DFT results

Sb2Cl3I3 (space group P31m), sheet, 2 layers
functional: PBE+D3(BJ)
remark: doubtful
valence band maximum below the vacuum level: 6.9 eV

SnCdSSe (space group R3m), sheet, 2 layers
functional: rev-vdW-DF2
remark: doubtful
valence band maximum below the vacuum level: 5.2 eV

(010) monoclinic Ga3InAl2Sb6 surface (space group Cm), 6.6 Å film
functional: DFT (LDA)
valence band maximum below the vacuum level: 4.9 eV

monoclinic Bi2Sb2Se3Te3 (space group Cm), sheet, 2 layers
functional: r2SCAN+rVV10
remark: doubtful
valence band maximum below the vacuum level: 5.6 eV

tetragonal CdIn2Se4 (cadmium indium selenide) (space group I-42m), (101) facet, 15.5 Å film
functional: HSE06@PBE
valence band maximum below the vacuum level: 6.3 eV

monoclinic SnSSe (space group Cm), sheet, 1 layer
functional: PBE+D3(BJ)
remark: doubtful
valence band maximum below the vacuum level: 6.2 eV

(11-20) trigonal ordered In0.5Ga0.5As surface (space group P3m1), 6.3 Å film
functional: DFT (PBE)
valence band maximum below the vacuum level: 5.2 eV

(100) orthorhombic ordered Cd0.8Zn0.2Te surface (space group Imm2), 9.2 Å film
functional: DFT (PBEsol)
valence band maximum below the vacuum level: 5.3 eV

(110) rock salt lead selenide surface (space group Fm-3m), 8.8 Å film
functional: RPBE
valence band maximum below the vacuum level: 4.5 eV

monoclinic ZrHf2Se6 (space group C2/m), sheet, 1 layer
functional: DFT (LDA)
valence band maximum below the vacuum level: 5.6 eV

(010) monoclinic Ge5SSeTe3 surface (space group Cm), 4.1 Å film
functional: DFT (LDA)
valence band maximum below the vacuum level: 5.1 eV

(11-20) trigonal ordered Na0.5Li2.5P surface (space group P3m1), 4.3 Å film
functional: DFT (PBEsol)
valence band maximum below the vacuum level: 2.8 eV